Computed values

According to a collision-limit estimate on ωB97M-V//PBE0-D3(BJ) with Lindemann falloff, the gas-phase reaction Si2H6 → 2 SiH3 (remark: not checked against measurements) has a log10 of an upper bound on the rate constant in s⁻¹ (300 °C, in 100 Pa of N2) of -11.8.